Within HSE06 on r2SCAN geometries, a Ga atom (bonded to 5 O; 3.02 Å from the defect) at an O vacancy (charge +2; the missing O was bonded to 2 In and 1 Zn; nearest metals Zn at 2.2 Å, In at 2.3 Å, In at 2.9 Å, Ga at 3.0 Å and In at 3.6 Å) in amorphous multicomponent oxide with In, Ga and Zn cations in a mole ratio of 10:1:1 (remark: such values missed their lab check; a learned potential made the glass) is found to have a NQCC C_Q for Ga-71 of -10.1 MHz. Within LAK on r2SCAN geometries, a Ga atom (bonded to 5 O; 2.81 Å from the defect) at interstitial H (charge -1; as H on metal; nearest metals Ga at 1.7 Å, Ga at 1.9 Å, Ga at 2.8 Å, Ga at 3.2 Å and Ga at 3.3 Å) in Ga$_2$O$_3$ in the amorphous state (remark: such values missed their lab check; a learned potential made the glass; usually not the lowest form at this charge) is found to have a NQCC C_Q for Ga-71 of 19.2 MHz. A Ga atom (bonded to 5 O; 3.97 Å from the defect) at interstitial H (charge -1; as H on metal; nearest metals Zn at 1.7 Å, Zn at 1.8 Å, In at 3.0 Å, Ga at 3.0 Å and In at 3.2 Å) in amorphous multicomponent oxide with In, Ga and Zn cations in a mole ratio of 2:1:2 was studied in HSE06 on r2SCAN geometries (remark: such values missed their lab check; a learned potential made the glass; usually not the lowest form at this charge; the sign means little, as η is near 1), where its NQCC C_Q for Ga-71 equals -17.0 MHz. A Ga atom (bonded to 5 O; 3.95 Å from the defect) (the higher in coupling of 2 such) at an O vacancy holding one H (charge +1; as H on metal; the missing O was bonded to 1 In, 1 Ga and 1 Zn; nearest metals In at 1.7 Å, Zn at 2.1 Å, Ga at 2.4 Å, In at 3.2 Å and In at 3.4 Å) in amorphous multicomponent oxide with In, Ga and Zn cations in a mole ratio of 2:3:1 was studied in HSE06 on r2SCAN geometries (remark: such values missed their lab check; a learned potential made the glass; includes a lasting rearrangement of the glass), where its NQCC C_Q for Ga-71 equals 17.5 MHz. Within r2SCAN with semicore states, a Ga atom (bonded to 5 O at 1.88 to 2.03 Å) in In-Ga-O in the amorphous phase (In:Ga at. ratio 1:5) (defect-free, melt-quenched sample 3) (remark: such values missed their lab check; a learned potential made the glass) is found to have a NQCC C_Q for Ga-71 of 11.0 MHz. Within LAK on r2SCAN geometries, a Ga atom (bonded to 4 O and 1 H; to 4 O without the defect; 1.78 Å from the defect) at an O vacancy holding one H (charge -1; as H on metal; the missing O was bonded to 2 Ga and 1 Zn; nearest metals Ga at 1.4 Å, Ga at 1.8 Å, Zn at 2.8 Å, Ga at 3.2 Å and Ga at 3.3 Å) in Ga-Zn-O in the amorphous phase (Ga:Zn at. ratio 5:1) (remark: such values missed their lab check; a learned potential made the glass; metals trap two of the electrons) is found to have a NQCC C_Q for Ga-71 of 21.4 MHz. A Ga atom (bonded to 5 O; 3.61 Å from the defect) at interstitial H (charge -1; as a hydroxyl; nearest metals Zn at 2.4 Å, Zn at 2.6 Å, Zn at 2.6 Å, Zn at 2.6 Å and Zn at 2.7 Å) in amorphous Ga-Zn oxide (Ga:Zn = 1:2) was studied in HSE06 on r2SCAN geometries (remark: such values missed their lab check; a learned potential made the glass; metals trap two of the electrons, and in HSE06 such forms are almost never as stable as charge +1; includes a lasting rearrangement of the glass), where its NQCC C_Q for Ga-71 equals -7.9 MHz. A Ga atom (bonded to 5 O; 3.54 Å from the defect) at an O vacancy (charge 0; the missing O was bonded to 3 Ga; nearest metals Ga at 1.5 Å, Ga at 1.6 Å, Ga at 2.4 Å, In at 3.4 Å and Ga at 3.4 Å) in In-Ga-O in the amorphous phase (In:Ga at. ratio 1:1) was studied in r²SCAN (remark: such values missed their lab check; a learned potential made the glass), where its NQCC C_Q for Ga-71 equals -27.8 MHz and its EFG tensor asymmetry equals 0.51. A Ga atom (bonded to 4 O; 3.37 Å from the defect) at interstitial H (charge +1; as a hydroxyl; nearest metals Zn at 2.4 Å, Zn at 2.4 Å, Zn at 2.6 Å, Ga at 2.7 Å and Zn at 2.7 Å) in Ga-Zn-O in the amorphous phase (Ga:Zn at. ratio 1:1) was studied in LAK on r2SCAN geometries (remark: such values missed their lab check; a learned potential made the glass; includes a lasting rearrangement of the glass), where its NQCC C_Q for Ga-71 equals -5.5 MHz. Within LAK on r2SCAN geometries, a Ga atom (bonded to 4 O at 1.79 to 1.86 Å) in amorphous multicomponent oxide with In, Ga and Zn cations in a mole ratio of 1:1:4 (defect-free, melt-quenched sample 5) (remark: such values missed their lab check; a learned potential made the glass) is found to have a NQCC C_Q for Ga-71 of -14.7 MHz. Within LAK on r2SCAN geometries, a Ga atom (bonded to 4 O at 1.79 to 1.91 Å) in In-Ga-O in the amorphous phase (In:Ga at. ratio 1:2) (defect-free, melt-quenched sample 3) (remark: such values missed their lab check; a learned potential made the glass) is found to have a NQCC C_Q for Ga-71 of -18.4 MHz. A Ga atom (bonded to 4 O; 2.43 Å from the defect) at an O vacancy (charge 0; the missing O was bonded to 3 Ga; nearest metals Ga at 1.4 Å, Ga at 1.7 Å, Ga at 2.4 Å, Ga at 3.5 Å and In at 3.6 Å) in amorphous multicomponent oxide with In, Ga and Zn cations in a mole ratio of 1:4:1 was studied in r²SCAN (remark: such values missed their lab check; a learned potential made the glass), where its NQCC C_Q for Ga-71 equals 26.3 MHz and its EFG tensor asymmetry equals 0.47. Within HSE06 on r2SCAN geometries, a Ga atom (neighbours O at 1.95, 1.95, 1.97, 1.97 and 2.08 Å; H at 1.74 Å; nearest metal In at 2.78 Å; 1.74 Å from the defect) at an O vacancy holding one H (charge -1; as H on metal; the missing O was bonded to 2 In and 1 Ga; nearest metals Ga at 1.8 Å, In at 2.0 Å, In at 2.4 Å, In at 3.4 Å and In at 3.5 Å) in In-Ga-O in the amorphous phase (In:Ga at. ratio 2:1) (remark: such values missed their lab check; a learned potential made the glass; it may ionize in a larger cell; metals trap two of the electrons, and in HSE06 such forms are almost never as stable as charge +1; includes a lasting rearrangement of the glass) is found to have a NQCC C_Q for Ga-71 of 9.5 MHz and an EFG tensor asymmetry of 0.76. Within HSE06 on r2SCAN geometries, a Ga atom (bonded to 4 O; 3.55 Å from the defect) at an O vacancy with one H 4.4 Å away (charge -1; as H on metal; the missing O was bonded to 3 In; the metals nearest to the vacant site are In at 1.5 Å, In at 2.2 Å, Ga at 2.5 Å, In at 2.7 Å and In at 3.5 Å) in amorphous multicomponent oxide with In, Ga and Zn cations in a mole ratio of 3:1:2 (remark: such values missed their lab check; a learned potential made the glass; it may ionize in a larger cell; metals trap two of the electrons, and in HSE06 such forms are almost never as stable as charge +1; includes a lasting rearrangement of the glass) is found to have a NQCC C_Q for Ga-71 of -11.1 MHz. Within r²SCAN, a Ga atom (bonded to 5 O; to 4 O without the defect; 3.62 Å from the defect) at interstitial H (charge -1; as H on metal; nearest metals Zn at 1.8 Å, In at 2.0 Å, Zn at 2.0 Å, Ga at 3.1 Å and Zn at 3.6 Å) in amorphous multicomponent oxide with In, Ga and Zn cations in a mole ratio of 1:3:2 (remark: such values missed their lab check; a learned potential made the glass; usually not the lowest form at this charge; includes a lasting rearrangement of the glass) is found to have a NQCC C_Q for Ga-71 of 19.4 MHz and an EFG tensor asymmetry of 0.52. Within r²SCAN, a Ga atom (bonded to 4 O; 3.87 Å from the defect) at interstitial H (charge -1; as H on metal; nearest metals Ga at 1.7 Å, In at 2.0 Å, Ga at 2.6 Å, In at 3.6 Å and Ga at 3.7 Å) in In-Ga-O in the amorphous phase (In:Ga at. ratio 3:1) (remark: such values missed their lab check; a learned potential made the glass; usually not the lowest form at this charge) is found to have a NQCC C_Q for Ga-71 of 10.0 MHz and an EFG tensor asymmetry of 0.62. Within HSE06 on r2SCAN geometries, a Ga atom (neighbours O at 1.79, 1.84 and 1.91 Å; H at 1.61 Å; nearest metal Ga at 2.82 Å; 1.61 Å from the defect) at an O vacancy holding one H (charge +1; as H on metal; the missing O was bonded to 1 In and 2 Ga; nearest metals Ga at 1.9 Å, In at 2.1 Å, Ga at 2.4 Å, Zn at 2.8 Å and In at 3.6 Å) in amorphous multicomponent oxide with In, Ga and Zn cations in a mole ratio of 1:2:1 (remark: such values missed their lab check; a learned potential made the glass) is found to have a NQCC C_Q for Ga-71 of 20.4 MHz and an EFG tensor asymmetry of 0.82. Within r2SCAN with semicore states, a Ga atom (bonded to 4 O at 1.82 to 1.88 Å) (the lower in coupling of 2 such) in Ga-Zn-O in the amorphous phase (Ga:Zn at. ratio 1:5) (defect-free, melt-quenched sample 7) (remark: such values missed their lab check; a learned potential made the glass) is found to have a NQCC C_Q for Ga-71 of 10.5 MHz. A Ga atom (bonded to 5 O; 3.13 Å from the defect) at interstitial H (charge -1; as H on metal; nearest metals In at 1.8 Å, In at 1.9 Å, Ga at 2.9 Å, Ga at 3.0 Å and Ga at 3.1 Å) in amorphous multicomponent oxide with In, Ga and Zn cations in a mole ratio of 3:2:1 was studied in HSE06 on r2SCAN geometries (remark: such values missed their lab check; a learned potential made the glass; usually not the lowest form at this charge; includes a lasting rearrangement of the glass), where its NQCC C_Q for Ga-71 equals -8.8 MHz. Within r²SCAN, a Ga atom (bonded to 4 O; 3.92 Å from the defect) at an O vacancy (charge 0; the missing O was bonded to 2 Ga and 1 Zn; nearest metals Ga at 1.5 Å, Ga at 1.6 Å, Zn at 2.4 Å, Zn at 3.1 Å and Ga at 3.2 Å) in Ga-Zn-O in the amorphous phase (Ga:Zn at. ratio 2:1) (remark: such values missed their lab check; a learned potential made the glass) is found to have a NQCC C_Q for Ga-71 of -14.2 MHz and an EFG tensor asymmetry of 0.38. A Ga atom (bonded to 5 O; 3.04 Å from the defect) at an O vacancy holding two H (charge 0; as two H on metals; the missing O was bonded to 3 In; nearest metals In at 1.9 Å, In at 2.1 Å, In at 2.3 Å, In at 3.1 Å and Ga at 3.4 Å) in amorphous In-Ga-Zn oxide (In:Ga:Zn = 2:1:1) was studied in r²SCAN (remark: such values missed their lab check; a learned potential made the glass), where its NQCC C_Q for Ga-71 equals 16.8 MHz and its EFG tensor asymmetry equals 0.49. Within HSE06 on r2SCAN geometries, a Ga atom (bonded to 4 O; 2.13 Å from the defect) at an O vacancy (charge 0; the missing O was bonded to 2 Ga and 1 Zn; nearest metals Zn at 1.5 Å, Ga at 1.8 Å, Ga at 2.1 Å, Zn at 3.1 Å and Zn at 3.3 Å) in amorphous multicomponent oxide with In, Ga and Zn cations in a mole ratio of 1:1:2 (remark: such values missed their lab check; a learned potential made the glass; includes a lasting rearrangement of the glass) is found to have a NQCC C_Q for Ga-71 of 18.1 MHz. Within r²SCAN, a Ga atom (bonded to 4 O; 3.41 Å from the defect) at an O vacancy with one H 2.6 Å away (charge -1; as H on metal; the missing O was bonded to 2 In and 2 Zn; the metals nearest to the vacant site are In at 1.6 Å, In at 2.0 Å, Zn at 2.2 Å, Zn at 2.3 Å and Ga at 3.4 Å) in low-density a-InGaZnO$_4$ (ρ = 5.24 g/cm³) (remark: such values missed their lab check; a learned potential made the glass; metals trap two of the electrons, and in HSE06 such forms are almost never as stable as charge +1) is found to have a NQCC C_Q for Ga-71 of 23.6 MHz and an EFG tensor asymmetry of 0.12.